Calculated properties

lead magnesium fluoride Pb2MgF6 (space group No. 15) | HSE | formation energy: -2.81 eV per atom
barium mercury oxide Ba2HgO (space group No. 67) | GGA-PBE | formation energy: -1.48 eV per atom